DFT results

r2SCAN gives kesterite Ag₂ZnGeSe₄ a static dielectric constant of 11.2. r²SCAN+rVV10 and PBEsol+U gives Cs2Pt3US6 in Fmmm a static dielectric constant of 11.8. r2SCAN predicts that Ga₂SnO₄ in Ama2, no. 40 has a static dielectric constant of 15.0. r²SCAN and HSE06 gives Sr₂ScRuO₆ in C2/m, no. 12 a static dielectric constant of 27.4.